BaGaF5 [No. 19], substitutional magnesium on the gallium site by r2SCAN with HSE06 band edges (remark: further charges may be stable) => ε(0/-) − Ev 3.10 eV, Ec − ε(0/-) 5.44 eV
Y(CN2)F [P21/m], N on F's site by r2SCAN with HSE06 band edges => ε(2+/+) − Ev 0.12 eV, Ec − ε(2+/+) 4.44 eV, ε(+/0) − Ev 1.39 eV, Ec − ε(+/0) 3.17 eV, ε(0/-) − Ev 2.42 eV, Ec − ε(0/-) 2.14 eV
stannite copper cadmium tin selenide, substitutional terbium on the cadmium site by r2SCAN with HSE06 band edges (remark: 4f levels left out) => ε(+/0) − Ev 0.60 eV, Ec − ε(+/0) 0.00 eV
Cs2Sn(NH2)6 [No. 147], cesium vacancy by HSE06 hybrid DFT (remark: further charges may be stable) => ε(0/-) − Ev 0.97 eV, Ec − ε(0/-) 3.27 eV
monoclinic ZrO2 [P21/c], N on O's site, site 4e at 0.05 0.76 0.02 by r2SCAN with HSE06 band edges (remark: further charges may be stable) => ε(3+/2+) − Ev 0.58 eV, Ec − ε(3+/2+) 4.62 eV, ε(2+/+) − Ev 1.35 eV, Ec − ε(2+/+) 3.86 eV, ε(+/-) − Ev 1.51 eV, Ec − ε(+/-) 3.69 eV
Si2(CN2)N2 [Aea2], interstitial Cu by HSE06 hybrid DFT (remark: further charges may be stable) => ε(2+/+) − Ev 0.34 eV, Ec − ε(2+/+) 5.45 eV, ε(+/-) − Ev 3.84 eV, Ec − ε(+/-) 1.95 eV, ε(-/3-) − Ev 5.10 eV, Ec − ε(-/3-) 0.69 eV
CaZn2Sb2 [No. 164], zinc vacancy by HSE06 hybrid DFT => ε(0/-) − Ev 0.00 eV, Ec − ε(0/-) 0.50 eV, ε(-/2-) − Ev 0.04 eV, Ec − ε(-/2-) 0.47 eV
antimony trioxide (Sb2O3) [No. 56], substitutional fluorine on the oxygen site, 4c lattice site at (0.25, 0.25, 0.02) in reduced coordinates by DD-RSH-CAM => ε(+/-) − Ev 3.05 eV, Ec − ε(+/-) 0.80 eV
ZrSiO4 [I41/amd], N on O's site next to P on Si's site by HSE06 hybrid DFT (remark: N_O–P_Si(+6) may not be converged; N_O–P_Si(+5) may not be converged; the host may rearrange around N_O–P_Si(+5)) => ε(6+/5+) − Ev 0.43 eV, Ec − ε(6+/5+) 6.03 eV
ScSbSe3 [No. 11], substitutional nitrogen on the selenium site, Wyckoff position 2e at (0.78, 0.25, 0.51) by HSE06 hybrid DFT => ε(0/-) − Ev 0.03 eV, Ec − ε(0/-) 1.10 eV
copper tantalum telluride (Cu3TaTe4) [No. 215], tantalum vacancy by HSE06 hybrid DFT (remark: further charges may be stable) => ε(+/0) − Ev 0.06 eV, Ec − ε(+/0) 1.66 eV, ε(0/-) − Ev 0.60 eV, Ec − ε(0/-) 1.12 eV, ε(-/2-) − Ev 1.08 eV, Ec − ε(-/2-) 0.64 eV
wurtzite zinc telluride, antisite zinc on the tellurium sublattice by r2SCAN+rVV10 with HSE06 band edges => ε(2+/+) − Ev 0.64 eV, Ec − ε(2+/+) 1.71 eV, ε(+/0) − Ev 0.69 eV, Ec − ε(+/0) 1.66 eV, ε(0/-) − Ev 1.26 eV, Ec − ε(0/-) 1.09 eV
Mg2TaN3 [No. 12], antisite tantalum on the magnesium sublattice, Wyckoff 2d, x = 0, y = 0.5, z = 0.5 by r2SCAN with HSE06 band edges (remark: further charges may be stable) => ε(3+/2+) − Ev 2.11 eV, Ec − ε(3+/2+) 0.02 eV, ε(2+/+) − Ev 2.12 eV, Ec − ε(2+/+) 0.01 eV, ε(+/0) − Ev 2.13 eV, Ec − ε(+/0) 0.00 eV
Cu2HfTe2Se [No. 12], copper vacancy, 4i position, fractional coordinates 0.29, 0, 0.58 by DD-RSH-CAM => ε(0/-) − Ev 0.02 eV, Ec − ε(0/-) 0.97 eV
HgCdS2 [No. 31], sulfur vacancy, at (0, 0.08, 0.62), Wyckoff 2a by DD-RSH-CAM (remark: further charges may be stable) => ε(2+/0) − Ev 1.14 eV, Ec − ε(2+/0) 0.46 eV
2H-aluminum nitride, substitutional iron on the aluminum site by r2SCAN meta-GGA => ε(+/0) − Ev 0.35 eV, ε(0/-) − Ev 3.13 eV; vs experiment: AlN (P63mc): defect level above the valence band 3 eV (for Fe, acceptor, (-/0), Al site, photoluminescence excitation spectroscopy)
sinoite (disilicon dinitride oxide), chromium interstitial by r2SCAN with HSE06 band edges => ε(2-/3-) − Ev 6.09 eV, Ec − ε(2-/3-) 0.51 eV
Sr4As2O [I4/mmm], interstitial Sr by HSE06 hybrid DFT (remark: further charges may be stable) => ε(2+/+) − Ev 1.81 eV, Ec − ε(2+/+) 0.02 eV, ε(+/0) − Ev 1.83 eV, Ec − ε(+/0) 0.00 eV
ferroelectric orthorhombic hafnium oxide, substitutional indium on the hafnium site by HSE06 hybrid DFT (remark: further charges may be stable) => ε(+/-) − Ev 0.79 eV, Ec − ε(+/-) 5.29 eV
La4Si2O7Se3 [No. 141], substitutional nitrogen on the selenium site, 4b position, fractional coordinates 0, 0.25, 0.38 by HSE06 hybrid DFT (remark: further charges may be stable) => ε(0/-) − Ev 0.51 eV, Ec − ε(0/-) 2.82 eV
MgCd3Te4 [No. 121], antisite tellurium on the cadmium sublattice, Wyckoff 4d, x = 0, y = 0.5, z = 0.25 by HSE06 hybrid DFT (remark: further charges may be stable) => ε(2+/+) − Ev 0.27 eV, Ec − ε(2+/+) 1.75 eV, ε(+/0) − Ev 0.56 eV, Ec − ε(+/0) 1.45 eV, ε(0/2-) − Ev 1.59 eV, Ec − ε(0/2-) 0.42 eV
stannite Cu2CdSnTe4, substitutional nitrogen on the tellurium site by DD-RSH-CAM => ε(0/-) − Ev 0.04 eV, Ec − ε(0/-) 0.82 eV
Mg3ZnS4 [No. 215], antisite sulfur on the zinc sublattice by HSE06 hybrid DFT => ε(3+/2+) − Ev 0.08 eV, Ec − ε(3+/2+) 4.02 eV, ε(2+/+) − Ev 0.31 eV, Ec − ε(2+/+) 3.79 eV, ε(+/0) − Ev 0.94 eV, Ec − ε(+/0) 3.16 eV
wurtz-stannite Cu2CdSiS4, antisite copper on the cadmium sublattice by r2SCAN with HSE06 band edges => ε(0/-) − Ev 0.13 eV, Ec − ε(0/-) 2.20 eV